Within r2SCAN+rVV10 with HSE06 band edges, the phosphorene/GaSe vdW heterojunction is found to have a ΔEc (phosphorene relative to GaSe) of -0.432 eV.